First-principles data

aqueous Si(SiH3)3–Br + H2O reaction (Si–Br cleavage, cluster model of Si following a halogen etch), 1 further explicit water, in pure water, associative path by ωB97M-V/SMD//B3LYP-D4 (remark: this method missed its lab check; no saddle was found, so a constrained structure stands in for it) → Gibbs free energy of TS2 (Si–Br bond cleavage with H transfer) relative to the separated reactants at 25 °C 65.8 kJ mol⁻¹
the aqueous cleavage of the Sc-O bond of ScF2(H2O)-OSc(OH)2(H2O) (a cluster model of Sc2O3) by H2O2 (keeping its O-O bond), 3 further explicit waters, etchant at 1 mol/L, a path on which the metal first binds the new group by r2SCAN-D4/SMD//B3LYP-D4 (remark: this method missed its lab check; in ωB97M-V/SMD it lies below a neighboring minimum, so is no barrier from that side; includes the metal's uptake of water; the metal may hold too few waters; forms with a further bridge, which can be much lower, were left out) → TS2 free energy referenced to the free reactants (H-transfer step, T = 25 °C) -95.5 kJ mol⁻¹, relative Gibbs energy of the third transition state (hydrogen transfer, 25 °C, separated reactants = 0) -109.8 kJ mol⁻¹
Hf-O bond scission in HfF3-OSi(OH)3 (Hf silicate cluster model) by H2O2 in water without O-O bond cleavage, 3 further explicit waters, etchant at 1 mol/L, a path on which the metal first binds the new group by ωB97M-V/C-PCM//B3LYP-D4 (remark: this method missed its lab check; includes the metal's uptake of water; the metal may hold too few waters; forms with a further bridge, which can be much lower, were left out) → TS2 free energy vs. free reactants (2 H transfers, 25 °C) -66.8 kJ mol⁻¹, ΔG‡ for Hf-O bond cleavage via TS3 measured from the separated reactants at 25 °C -77.7 kJ mol⁻¹
the aqueous cleavage of the Sn-N bond of SnF3-NHSn(OH)3 (a cluster model of the oxidised surface of a nitride of Sn) by HCl, 3 further explicit waters, etchant at 1 mol/L, its parts already together, a path on which the metal first binds the new group by LC-ωPBE-D3(BJ)/SMD//B3LYP-D4 (remark: this method missed its lab check; no saddle was found, so a constrained structure stands in for it; includes the metal's uptake of water; the metal may hold too few waters; forms with a further bridge, which can be much lower, were left out) → Gibbs free energy of TS2 (Sn–N bond cleavage) relative to the separated reactants at 25 °C -110.3 kJ mol⁻¹
the aqueous cleavage of the Si-Si bond of SiH3-SiH3 (a cluster model of silicon) by F⁻, 1 further explicit water, etchant at 1 mol/L, associative path by PBE0-D3(BJ)/SMD//B3LYP-D4 (remark: this method missed its lab check; no saddle was found, so a constrained structure stands in for it; in ωB97M-V/SMD it lies below a neighboring minimum, so is no barrier from that side; with so few waters the separated reactants lie too high, so the etchant seems too reactive) → Gibbs free energy ΔG at 25 °C of the second transition state, in which the Si–Si bond breaks, referenced to infinitely separated reactants 49.1 kJ mol⁻¹
aqueous In–Sb oxidation reaction between Br2 and the In(OH)2(H2O)–SbH2 molecular cluster model of InSb, 3 further explicit waters, etchant at 1 mol/L, multistep oxidation by ωB97M-V/C-PCM//B3LYP-D4 (remark: this method missed its lab check; no saddle was found, so a constrained structure stands in for it; in ωB97M-V/SMD it lies below a neighboring minimum, so is no barrier from that side; includes the metal's uptake of water; the metal may hold too few waters) → relative free energy of TS2 at 25 °C (Sb-O bond formation, separated reactants taken as zero) -183.1 kJ mol⁻¹
oxidation of the Si-C linkage of SiF3-CH2SiH3 (a SiC or SiCO cluster model) by H2O2 in aqueous solution, 3 further explicit waters, etchant at 1 mol/L, multistep oxidation by ωB97M-V/SMD//B3LYP-D4 (remark: this method missed its lab check; probably too high, as this functional overestimates saddles with a long O-O bond) → Gibbs energy of the second transition state relative to the separated reactants (Si-O forms, C-O forms, Si-C breaks, O-O breaks and H transfer, 25 °C) 132.3 kJ/mol
the aqueous cleavage of the Si-Si bond of Si(OH)3-Si(SiH3)3 (a cluster model of silicon) by F⁻, 3 further explicit waters, etchant at 1 mol/L, associative path by ωB97M-V/C-PCM//B3LYP-D4 (remark: this method missed its lab check; the vibrations don't confirm a saddle) → Gibbs free energy ΔG at 25 °C of the second transition state, in which the Si–Si bond breaks, referenced to infinitely separated reactants 19.6 kJ mol⁻¹
breaking of the Si-N bond by OH⁻(aq) in SiN_x modeled as the cluster SiF3-NHSiF3, 3 further explicit waters, etchant at 1 mol/L, associative path by LC-ωPBE-D3(BJ)/SMD//B3LYP-D4 (remark: this method missed its lab check; in ωB97M-V/SMD it lies below a neighboring minimum, so is no barrier from that side) → relative free energy of TS2 at 25 °C (Si-O bond formation, separated reactants taken as zero) -60.9 kJ mol⁻¹
the aqueous oxidation of the Ge-H bond of Ge(GeH3)2F-H (a cluster model of germanium) by peracetic acid, 3 further explicit waters, etchant at 1 mol/L, multistep oxidation by PBE0-D3(BJ)/SMD//B3LYP-D4 (remark: this method missed its lab check) → Gibbs energy of the second transition state relative to the separated reactants (Ge-O forms, H-O forms, Ge-H breaks and O-O breaks, 25 °C) 99.1 kJ/mol
reaction of aqueous HF2⁻ with Si(SiH3)3-Cl (a cluster model of Si after halogen etching) that breaks the Si-Cl bond, 3 further explicit waters, etchant at 1 mol/L, associative path by DLPNO-CCSD(T)/CBS//B3LYP-D4 plus ωB97M-V/SMD solvation (remark: this method missed its lab check; no saddle was found, so a constrained structure stands in for it) → Gibbs free energy of TS2 (Si–Cl bond cleavage) relative to the separated reactants at 25 °C -2.9 kJ mol⁻¹
the aqueous cleavage of the Si-O bond of Si(OH)2-O in the ring Si(OH)2O(SiH2O) (a cluster model of strained SiO2) by H2F3⁻, 3 further explicit waters, etchant at 1 mol/L, associative path by LC-ωPBE-D3(BJ)/SMD//B3LYP-D4 (remark: this method missed its lab check; in ωB97M-V/SMD it lies below a neighboring minimum, so is no barrier from that side) → Gibbs free energy of TS2 (Si–O bond cleavage with H transfer) relative to the separated reactants at 25 °C -22.1 kJ mol⁻¹
neutral aqueous hydrolysis of Si(OH)2F–OSiH3 (a cluster mimicking SiO2) at the Si–O bond, 4 further explicit waters, in pure water, associative path by LC-ωPBE-D3(BJ)/SMD//B3LYP-D4 (remark: this method missed its lab check; in ωB97M-V/SMD it lies below a neighboring minimum, so is no barrier from that side) → TS2 free energy referenced to the free reactants (H-transfer step, T = 25 °C) 40.0 kJ mol⁻¹
cleavage of the Y–O bond by aqueous HF2⁻ in the YCl2(H2O)-OY(OH)2(H2O) cluster model of Y2O3, 3 further explicit waters, etchant at 1 mol/L, a path on which the metal first binds the new group by r2SCAN-D4/SMD//B3LYP-D4 (remark: this method missed its lab check; includes the metal's uptake of water; the metal may hold too few waters; forms with a further bridge, which can be much lower, were left out) → relative free energy of TS2 at 25 °C (Y-F bond formation, separated reactants taken as zero) -122.4 kJ mol⁻¹
wet-etch reaction in which liquid water breaks the Si-Si bond of silicon modeled as a SiH2(SiH3)-SiH3 cluster, 6 further explicit waters, in pure water, direct path with no adduct by PBE0-D3(BJ)/SMD//B3LYP-D4 (remark: this method missed its lab check; in ωB97M-V/SMD it lies below a neighboring minimum, so is no barrier from that side) → TS2 free energy referenced to the free reactants (H-transfer step, T = 25 °C) 103.7 kJ mol⁻¹
the aqueous cleavage of the Si-O bond of Si(SiH3)3-OH (a cluster model of silicon) by acid hydrolysis with H3O⁺, 3 further explicit waters, etchant at 1 mol/L, associative path by r2SCAN-D4/SMD//B3LYP-D4 (remark: this method missed its lab check; no saddle was found, so a constrained structure stands in for it; probably too high, as the hydronium must stay beside the bond) → Gibbs free energy of TS2 (Si–O bond cleavage) relative to the separated reactants at 25 °C 81.0 kJ mol⁻¹
the aqueous cleavage of the Si-N bond of Si(NH2)F2-N(SiH3)2 (a cluster model of silicon nitride) by H2F3⁻, 3 further explicit waters, etchant at 1 mol/L, associative path by LC-ωPBE-D3(BJ)/SMD//B3LYP-D4 (remark: this method missed its lab check; in ωB97M-V/SMD it lies below a neighboring minimum, so is no barrier from that side) → TS2 free energy vs. free reactants (2 H transfers, 25 °C) -1.5 kJ mol⁻¹
Si–N bond-breaking reaction between HF and Si(NH2)2(OH)-NHSiH3 (silicon nitride in the cluster approximation) under aqueous conditions, 2 further explicit waters, etchant at 1 mol/L, associative path by ωB97M-V/C-PCM//B3LYP-D4 (remark: this method missed its lab check; in ωB97M-V/SMD it lies below a neighboring minimum, so is no barrier from that side) → TS2 free energy referenced to the free reactants (H-transfer step, T = 25 °C) 0.0 kJ mol⁻¹, relative Gibbs energy of the third transition state (hydrogen transfer, 25 °C, separated reactants = 0) -4.3 kJ mol⁻¹, free energy of the fifth transition state (hydrogen transfer) with respect to the isolated reactants at 25 °C -3.5 kJ mol⁻¹
aqueous-phase Ge–O bond scission in the cluster model Ge(GeH3)(OH)2–OGeH3 of native GeOx, etchant H3PO4, 3 further explicit waters, etchant at 1 mol/L, associative path by LC-ωPBE-D3(BJ)/SMD//B3LYP-D4 (remark: this method missed its lab check; no saddle was found, so a constrained structure stands in for it) → Gibbs free energy of TS2 (Ge–O bond cleavage) relative to the separated reactants at 25 °C 28.3 kJ mol⁻¹
the aqueous cleavage of the Si-Sb bond of Si(OH)3-SbH2 (a cluster model of antimony-doped silicon) by F⁻, 3 further explicit waters, etchant at 1 mol/L, associative path by ωB97M-V/C-PCM//B3LYP-D4 (remark: this method missed its lab check; no saddle was found, so a constrained structure stands in for it) → Gibbs free energy of TS2 (Si–Sb bond cleavage) relative to the separated reactants at 25 °C 5.4 kJ mol⁻¹
the aqueous cleavage of the Ge-Si bond of Ge(SiH3)(OH)2-SiH3 (a cluster model of SiGe) by water, 2 further explicit waters, in pure water, direct path with no adduct by LC-ωPBE-D3(BJ)/SMD//B3LYP-D4 (remark: this method missed its lab check; in ωB97M-V/SMD it lies below a neighboring minimum, so is no barrier from that side) → TS2 free energy vs. free reactants (2 H transfers, 25 °C) 160.7 kJ mol⁻¹
oxidation of the Si-C linkage of Si(OH)F2-CH2SiH3 (a SiC or SiCO cluster model) by H2SO5 in aqueous solution, 3 further explicit waters, etchant at 1 mol/L, its parts already together, multistep oxidation by ωB97M-V/SMD//B3LYP-D4 (remark: this method missed its lab check; probably too high, as this functional overestimates saddles with a long O-O bond) → relative free energy of the second TS (reference: separated reactants), C–O bond forming as the Si–C and O–O bonds break, with transfer of H, 25 °C 134.1 kJ mol⁻¹
aqueous cleavage of the Si-Si bond of Si(OH)2-Si on an edge of a ten-atom cage cut from silicon and capped with H, as on a (100) face (a cluster model of silicon) by acid hydrolysis with H3O⁺, 3 further explicit waters, etchant at 1 mol/L, direct path with no adduct by LC-ωPBE-D3(BJ)/SMD//B3LYP-D4 (remark: this method missed its lab check; in ωB97M-V/SMD it lies below a neighboring minimum, so is no barrier from that side; probably too high, as the hydronium must stay beside the bond) → TS2 free energy vs. free reactants (2 H transfers, 25 °C) 125.3 kJ mol⁻¹
splitting of SiH3-GeH3 (model cluster for SiGe) at its Si–Ge bond by the OH⁻ anion together with the N(CH3)4⁺ cation in aqueous medium, 3 further explicit waters, etchant at 1 mol/L, its parts already together, associative path by LC-ωPBE-D3(BJ)/SMD//B3LYP-D4 (remark: this method missed its lab check; no saddle was found, so a constrained structure stands in for it; in ωB97M-V/SMD it lies below a neighboring minimum, so is no barrier from that side) → Gibbs free energy of TS2 (Si–Ge bond cleavage) relative to the separated reactants at 25 °C 37.7 kJ mol⁻¹